Simulation summary

TaSe$_{5}$ (Cmcm), at a pressure of 4.5 GPa | DFT-LDA | density of states within about 0.4 eV of the Fermi energy: 0.336 states/eV per atom
CoTaP (Pnma) | r²SCAN | density of states within about 0.4 eV of the Fermi energy: 0.646 states/eV per atom